Calculated properties

crystal  case  method  remark  quadrupole coupling C_Q of ¹⁷O [MHz]
low-density non-crystalline InGaZnO4 (mass density 5.24 g/cm³)  O atom (bonded to 1 In, 1 Ga and 1 Zn at 1.85 to 2.11 Å), pristine, quenched model 7  HSE06 on r2SCAN geometries  such values missed their lab check; a learned potential made the glass  5.45